First-principles data

| Compound | Space group | Theory | Bulk elastic modulus [GPa] |
|---|---|---|---|
| BaRhBi2 | Cmcm | r²SCAN+rVV10 | 60 |
| rhombohedral Au3Mg4 | R-3m | DFT (r2SCAN) | 74 |
| Ir2(SO4)3 | R-3 | DFT (r2SCAN) | 79 |
| cubic SnAuRh2 | Fm-3m | DFT (r2SCAN) | 194 |
| tetragonal AgSrSeF | P4/nmm | DFT (r2SCAN) | 59 |
| Ti8O13 | R-3 | r²SCAN+U | 162 |
| Y2IrAu | P4/mmm | DFT (r2SCAN) | 111 |
| cubic BiPd6Sc12 | Im-3 | DFT (r2SCAN) | 80 |
| BaPd2As2 | I4/mmm | DFT (r2SCAN) | 82 |
| rhombohedral Sn4BiLa3O14 | R-3m | DFT (r2SCAN) | 173 |
| triclinic ScCo3Sr6O12 | P1 | r²SCAN+U | 131 |
| cubic ZnNi6MgN2 | Fm-3m | DFT (r2SCAN) | 202 |
| orthorhombic BiSrLi | Pnma | r²SCAN+rVV10 | 33 |
| monoclinic KLiPO3F·H2O | P21/c | DFT (r2SCAN) | 34 |
| orthorhombic TiFe2Ba3O8 | Ama2 | r²SCAN+U | 109 |
| MgHgSeS | R3m | r²SCAN+rVV10 | 55 |
| orthorhombic RhZr2Hf | Cmcm | DFT (r2SCAN) | 113 |
| monoclinic Al2Ni4Y2La | C2/m | DFT (r2SCAN) | 95 |
| monoclinic Sn4Ni2Sr3 | C2/m | DFT (r2SCAN) | 50 |
| monoclinic SnCuLaS3 | P21/m | DFT (r2SCAN) | 49 |
| monoclinic ZrSe2 | P21/m | DFT (r2SCAN) | 66 |
| monoclinic Fe12Er2P7 | Pm | DFT (r2SCAN) | 122 |
| cubic Sn2Ir6B | Fm-3m | DFT (r2SCAN) | 275 |
| triclinic V2FeAgO7 | P-1 | r²SCAN+U | 90 |